We ran HSE06 on LaSbO₄ in Cmmm and found that its computed minimum direct band gap is 2.879 eV and its direction-averaged hole mass mh (harmonic mean) is 1.026 m₀.
We ran DD-PBE0 on BBr3 in P63/m (at 1 GPa) and found that its computed minimum direct band gap is 6.703 eV.